First-principles data

Calculations on Ga4CoMg (Pmma, orthorhombic) with r2SCAN meta-GGA yield an average Bader volume per Mg atom of 6.8 Å^3, an average Bader volume per Co atom of 15.0 Å^3 and an average Bader volume per Ga atom of 18.2 Å^3.

With r2SCAN meta-GGA, we obtain for MnZrMg14 (Amm2, orthorhombic) an average Bader volume per Mg atom of 17.3 Å^3, an average Bader volume per Zr atom of 61.2 Å^3 and an average Bader volume per Mn atom of 47.7 Å^3.

With r2SCAN meta-GGA, we obtain for SnAu2La2Si (P3m1, trigonal) an average Bader volume per La atom of 22.6 Å^3, an average Bader volume per Au atom of 27.7 Å^3, an average Bader volume per Sn atom of 26.9 Å^3 and an average Bader volume per Si atom of 23.5 Å^3.

With r²SCAN+rVV10, we obtain for ReS2O9Cl (P-1, triclinic) an average Bader volume per Re atom of 9.8 Å^3, an average Bader volume per S atom of 3.8 Å^3, an average Bader volume per Cl atom of 28.9 Å^3 and an average Bader volume per O atom of 15.7 Å^3.

With r2SCAN meta-GGA, we obtain for GaMn6Ge (P-6m2, hexagonal) an average Bader volume per Mn atom of 12.8 Å^3, an average Bader volume per Ga atom of 15.9 Å^3 and an average Bader volume per Ge atom of 17.8 Å^3.

With r²SCAN+rVV10, we obtain for Sr6PtAs2N (P21/c) an average Bader volume per Sr atom of 21.7 Å^3, an average Bader volume per Pt atom of 44.4 Å^3, an average Bader volume per As atom of 48.3 Å^3 and an average Bader volume per N atom of 23.1 Å^3.

Calculations on SrLiRbCl4 (P2_1/m, monoclinic) with r²SCAN+rVV10 yield an average Bader volume per Rb atom of 28.6 Å^3, an average Bader volume per Li atom of 3.3 Å^3, an average Bader volume per Sr atom of 18.8 Å^3 and an average Bader volume per Cl atom of 34.6 Å^3.

Calculations on TmSeO3Cl (Pnma, orthorhombic) with r2SCAN meta-GGA yield an average Bader volume per Tm atom of 12.5 Å^3, an average Bader volume per Se atom of 16.2 Å^3, an average Bader volume per Cl atom of 32.3 Å^3 and an average Bader volume per O atom of 15.4 Å^3.

Calculations on Al2Ni6Er3 (Im-3m, cubic) with r2SCAN meta-GGA yield an average Bader volume per Er atom of 17.3 Å^3, an average Bader volume per Ni atom of 16.2 Å^3 and an average Bader volume per Al atom of 10.7 Å^3.

Calculations on MoCr4Ru (F-43m) with r2SCAN meta-GGA yield an average Bader volume per Mo atom of 15.0 Å^3, an average Bader volume per Cr atom of 10.7 Å^3 and an average Bader volume per Ru atom of 17.1 Å^3.

Calculations on ZrCrAgS4 (P2/m, monoclinic) with r2SCAN meta-GGA yield an average Bader volume per Ag atom of 18.7 Å^3, an average Bader volume per Cr atom of 9.9 Å^3, an average Bader volume per Zr atom of 12.1 Å^3 and an average Bader volume per S atom of 25.5 Å^3.

With r2SCAN meta-GGA, we obtain for In4Sr3 (Immm, orthorhombic) an average Bader volume per Sr atom of 23.0 Å^3 and an average Bader volume per In atom of 41.4 Å^3.

With r2SCAN meta-GGA, we obtain for NiZr4S8 (C2/m) an average Bader volume per Ni atom of 11.1 Å^3, an average Bader volume per Zr atom of 12.5 Å^3 and an average Bader volume per S atom of 25.5 Å^3.

With r2SCAN meta-GGA, we obtain for Sc5Pd4Ag (P4/mmm) an average Bader volume per Sc atom of 11.1 Å^3, an average Bader volume per Pd atom of 25.2 Å^3 and an average Bader volume per Ag atom of 26.2 Å^3.

With r2SCAN meta-GGA, we obtain for GaNiY (Pnma, orthorhombic) an average Bader volume per Y atom of 15.4 Å^3, an average Bader volume per Ni atom of 18.7 Å^3 and an average Bader volume per Ga atom of 19.4 Å^3.

With r²SCAN+U, we obtain for FeMnF4 (P2_1/c, monoclinic) an average Bader volume per Mn atom of 10.1 Å^3, an average Bader volume per Fe atom of 9.9 Å^3 and an average Bader volume per F atom of 14.1 Å^3.

Calculations on Pd3PuK2H12 (R-3m, rhombohedral) with r2SCAN meta-GGA yield an average Bader volume per K atom of 20.8 Å^3, an average Bader volume per Pu atom of 19.6 Å^3, an average Bader volume per Pd atom of 19.2 Å^3 and an average Bader volume per H atom of 7.4 Å^3.

With r²SCAN+rVV10, we obtain for C13H11ClCuN3 (Cmc2_1, orthorhombic) an average Bader volume per Cu atom of 18.1 Å^3, an average Bader volume per C atom of 10.1 Å^3, an average Bader volume per N atom of 15.6 Å^3, an average Bader volume per H atom of 5.1 Å^3 and an average Bader volume per Cl atom of 29.7 Å^3.

With r2SCAN meta-GGA, we obtain for SrGaAsO (P63mc) an average Bader volume per Sr atom of 18.5 Å^3, an average Bader volume per Ga atom of 14.8 Å^3, an average Bader volume per As atom of 32.1 Å^3 and an average Bader volume per O atom of 17.5 Å^3.

With r²SCAN+rVV10, we obtain for SnCaSb (P4/nmm, tetragonal) an average Bader volume per Ca atom of 15.1 Å^3, an average Bader volume per Sn atom of 32.2 Å^3 and an average Bader volume per Sb atom of 44.8 Å^3.

Calculations on Ba3S4I2 (C2/c, monoclinic) with r²SCAN+rVV10 yield an average Bader volume per Ba atom of 27.1 Å^3, an average Bader volume per S atom of 28.9 Å^3 and an average Bader volume per I atom of 49.9 Å^3.

Calculations on CuHo3GeS7 (P6_3, hexagonal) with r2SCAN meta-GGA yield an average Bader volume per Ho atom of 15.2 Å^3, an average Bader volume per Cu atom of 12.8 Å^3, an average Bader volume per Ge atom of 11.7 Å^3 and an average Bader volume per S atom of 24.5 Å^3.

With r²SCAN+rVV10, we obtain for Sr3Mg2Sb4 (C2/m) an average Bader volume per Sr atom of 21.1 Å^3, an average Bader volume per Mg atom of 7.7 Å^3 and an average Bader volume per Sb atom of 51.6 Å^3.

Calculations on chalcopyrite SnZnN2 (I-42d, tetragonal) with r2SCAN meta-GGA yield an average Bader volume per Zn atom of 11.1 Å^3, an average Bader volume per Sn atom of 13.9 Å^3 and an average Bader volume per N atom of 14.4 Å^3.